Computed values

[DFT-r2SCAN] Si (110)–TaPd3 interface: energy per unit interface area = 0.12 J m⁻²
[r2SCAN+rVV10 with HSE06 band edges] Cr (110)/NaTaO3 (120) interface: n-type SBH = 0.03 eV